unsaturated bond on a Si atom bonded to three O atoms, close to the interface of SiO₂ on Si(110), 4.3 Å into the amorphous SiO2 from interface 2, total charge 0, reaction: Si-H + H2O → Si-OH + H2
functional: r2SCAN + harmonic transition-state theory
remark: one path at one site in one model; may include a change elsewhere in the stack; the reactants have a lower arrangement; only H's modes are counted; no tunnelling; not checked against measurements
kinetic isotope effect on the forward rate, hydrogen over deuterium (at 125 °C): 4.7
kinetic isotope effect on the forward rate, hydrogen over deuterium (at 400 °C): 2.7

O(Hf)3 dangling-bond defect near the a-HfO₂/ML-MoS₂ interface, 1.4 Å into the amorphous HfO2 from interface 2, total charge 0, reaction: O-H + H′2 → O-H′ + HH′
functional: r2SCAN+rVV10 + harmonic transition-state theory
remark: one path at one site in one model; more than one step, with one saddle converged; only H's modes are counted; no tunnelling; not checked against measurements
kinetic isotope effect on the forward rate, hydrogen over deuterium (at 125 °C): 2.4
kinetic isotope effect on the forward rate, hydrogen over deuterium (at 400 °C): 2.2
kinetic isotope effect on the reverse rate, hydrogen over deuterium (at 125 °C): 2.4
kinetic isotope effect on the reverse rate, hydrogen over deuterium (at 400 °C): 2.2

an O vacancy near the interface of monoclinic HfO2(001) on amorphous SiO2, 0.5 Å into the monoclinic HfO2 from interface 2, total charge +2, reaction: H in the O vacancy + H on a nearby anion → the vacancy + H2
functional: r2SCAN + harmonic transition-state theory
remark: one path at one site in one model; an end point may not be fully relaxed; more than one step, with one saddle converged; the path dips below its start; only H's modes are counted, with one too many at the saddle; no tunnelling; not checked against measurements
kinetic isotope effect on the forward rate, hydrogen over deuterium (at 125 °C): 1.1
kinetic isotope effect on the forward rate, hydrogen over deuterium (at 400 °C): 1.0

Ge dangling bond backed by two Si and one Ge near the interface of SiO₂ on relaxed Si₀.₇₅Ge₀.₂₅(001), 1.4 Å into the Si0.75Ge0.25 from interface 1, total charge 0, reaction: Ge• + HF → Ge-F + H
functional: r2SCAN + harmonic transition-state theory
remark: one path at one site in one model; the released atom ends up bonded, not free; only H's modes are counted; no tunnelling; not checked against measurements
kinetic isotope effect on the forward rate, hydrogen over deuterium (at 125 °C): 5.4
kinetic isotope effect on the forward rate, hydrogen over deuterium (at 400 °C): 2.7
kinetic isotope effect on the reverse rate, hydrogen over deuterium (at 125 °C): 2.6
kinetic isotope effect on the reverse rate, hydrogen over deuterium (at 400 °C): 1.8

O vacancy near the nitrided SiO₂/4H-SiC interface (polar faces), 0.4 Å into the amorphous SiO2 from interface 1, the Si face, (0001), of 4H-SiC against nitrided SiO2, total charge +1, reaction: Si-H-Si → Si-Si + H on a nearby anion
functional: r2SCAN + harmonic transition-state theory
remark: one path at one site in one model; only H's modes are counted; no tunnelling; not checked against measurements
kinetic isotope effect on the forward rate, hydrogen over deuterium (at 125 °C): 2.0
kinetic isotope effect on the forward rate, hydrogen over deuterium (at 400 °C): 1.6
kinetic isotope effect on the reverse rate, hydrogen over deuterium (at 125 °C): 4.9
kinetic isotope effect on the reverse rate, hydrogen over deuterium (at 400 °C): 2.6